Calculated properties

1. HfTi₂Ni₂Pd₂As₄ in #6: r²SCAN formation enthalpy -0.8 eV/atom
2. Ra₂BiFeO₆ in #225: r²SCAN+U DOS effective mass md* of the conduction band 0.20 m_0, effective density of states in the conduction band at 300 K 2.2e+18 cm⁻³, separation between the lowest conduction band and the next one of the same spin 1.50 eV, hole effective mass 0.71 m_0, hole DOS effective mass 1.8 m_0, hole effective density of states (Nv) at 300 K 6e+19 cm⁻³
3. Mn2TiGa in Fm-3m: r²SCAN real part of the dielectric function at 633 nm -2.8, Im(ε) at 633 nm 17
4. Fr₂LiLuI₆ in #225: r²SCAN+rVV10 shifted to the HSE06 gap absorption threshold for vertical transitions at α = 10 μm⁻¹ 4.66 eV, 589 nm absorption coefficient due to k-conserving transitions 0.00 per μm, ideal solar conversion efficiency of a 0.5 micron thick PV cell without phonon-assisted absorption 0.0 %
5. CsAcPo₂ in #166: r²SCAN+rVV10 average QTAIM atomic volume of Cs 42.5 Å³, average QTAIM atomic volume of Ac 29.1 Å³, average QTAIM atomic volume of Po 60.0 Å³
6. Y₂TeS₂ in #71: r²SCAN+rVV10 absolute value of eQV_zz/h at the sulfur nucleus 0.421 MHz, highest-frequency S NQR line 0.221 MHz
7. Ag₂Ga₃ in #43: r²SCAN DOS at EF 0.30 per eV per atom
8. BaSn₄Te₅ in #71: r²SCAN+rVV10 formation enthalpy -0.6 eV/atom
9. Sr₂Mg₄GaSn₃ in #115: r²SCAN DOS at EF 0.32 per eV per atom
10. Sr₆Pd₂Cu in #12: r²SCAN+rVV10 absorption cross section per unit volume of a small sphere in water from 400 to 700 nm 46 μm²/μm³, absorption cross section per unit volume of a small sphere in water from 700 to 1350 nm 7.3 μm²/μm³
11. Sc₄RhGa₁₂ in #229: r²SCAN ⟨q_Bader⟩(Sc) 1.48 e, ⟨q_Bader⟩(Rh) -1.05 e, ⟨q_Bader⟩(Ga) -0.40 e
12. BaAg(SO₄)₂ in #12: r²SCAN shifted to the HSE06 gap calculated onset–gap separation (E_onset − E_gap) 0.05 eV, absorption threshold for vertical transitions at α = 10 μm⁻¹ 2.28 eV, 589 nm absorption coefficient due to k-conserving transitions 0.00 per μm, ideal solar conversion efficiency of a 0.5 micron thick PV cell without phonon-assisted absorption 16.2 %
13. C₁₀H₁₆ClN₂S₄Sb in #2: r²SCAN+rVV10 shifted to the HSE06 gap absorption threshold for vertical transitions at α = 1 μm⁻¹ 3.65 eV, calculated onset–gap separation (E_onset − E_gap) 0.07 eV, absorption threshold for vertical transitions at α = 10 μm⁻¹ 3.82 eV, 589 nm absorption coefficient due to k-conserving transitions 0.00 per μm, ideal solar conversion efficiency of a 0.5 micron thick PV cell without phonon-assisted absorption 0.7 %
14. strontium triarsenide in #12: r²SCAN+rVV10 effective electron mass in the a direction 0.16 m_0, b-axis electron effective mass 0.41 m_0, effective mass of electrons along the ab-plane normal 1.6 m_0
15. Sr₂CdBiAs in #36: r²SCAN+rVV10 4d orbital population per Cd atom (occupied states) 10, occupied Cd 4d band centre relative to the VBM -9.02 eV, 6s orbital population per Bi atom (occupied states) 1.8, occupied Bi 6s band centre relative to the VBM -10.60 eV, 6p orbital population per Bi atom (occupied states) 4.7, occupied Bi 6p band centre relative to the VBM -1.78 eV
16. NdP in Fm-3m: r²SCAN DOS at EF 0.082 per eV per atom
17. BaPd2SnSe4 in I-42m: r²SCAN+rVV10 free-carrier plasma energy without interband screening 1.80 eV, lowest bare plasma energy over all polarisations 1.18 eV, first (lowest) plasmon energy 13.96 eV, solar absorptance at zero transmittance 65 %, T_lum (film thickness 10 nm) 50 %, spectral width of the hyperbolic regime 0.00 eV
18. C₂H₇BaO₈P in #14: r²SCAN+rVV10 incompressibility 34 GPa
19. BaAgZnF₆ in #5: r²SCAN shifted to the HSE06 gap absorption threshold for vertical transitions at α = 1 μm⁻¹ 2.94 eV, calculated onset–gap separation (E_onset − E_gap) 0.05 eV, absorption threshold for vertical transitions at α = 10 μm⁻¹ 3.74 eV, 589 nm absorption coefficient due to k-conserving transitions 0.00 per μm, ideal solar conversion efficiency of a 0.5 micron thick PV cell without phonon-assisted absorption 2.5 %
20. Sr₂PdAu₃Bi₄ in #115: r²SCAN+rVV10 imaginary part of the interband dielectric function at 0.5 eV 36, imaginary part of the interband dielectric function at 0.75 eV 43, imaginary part of the interband dielectric function at 1 eV 32, imaginary part of the interband dielectric function at 1.25 eV 24, imaginary part of the interband dielectric function at 1.5 eV 15, imaginary part of the interband dielectric function at 2 eV 17
21. AsP2 in C2/m: r²SCAN+rVV10 free-carrier plasma energy without interband screening 3.42 eV, lowest bare plasma energy over all polarisations 0.47 eV, first (lowest) plasmon energy 18.17 eV, solar absorptance at zero transmittance 61 %, T_lum (film thickness 10 nm) 53 %, spectral width of the hyperbolic regime 1.14 eV
22. CaZrIr₄ in #216: r²SCAN Ca 3d partial density of states at the Fermi level per eV per Ca atom 0.068, Zr 4d partial density of states at the Fermi level per eV per Zr atom 0.31, Ir 5d partial density of states at the Fermi level per eV per Ir atom 0.52
23. C₂₆H₂₄N₂O₄ in #2: r²SCAN+rVV10 H–O nearest-neighbor distance 1.06 angstrom, C–H nearest-neighbor distance 1.08 angstrom, C–O nearest-neighbor distance 1.23 angstrom, C–N nearest-neighbor distance 1.33 angstrom, shortest C–C bond length 1.38 angstrom
24. P₄O₃S₆ in #11: r²SCAN+rVV10 formation enthalpy -0.8 eV/atom